Computed values

Q: What does HSE give for α-WSnO4 (sheared by +1.5% between the [001] and [100] axes)?
A: The mean nearest-neighbour distance is 1.889 Å, the min. Sn–1NN distance is 2.186 Å and the d_max from Sn to its first coordination shell is 2.389 Å.

Q: What does r²SCAN give for Ba2TiOS3 [Immm] (on the lattice of Ba2HfOS3)?
A: The mean nearest-neighbour distance is 2.553 Å and the mean Ti-site bond distance (CN = 2) is 2.064 Å.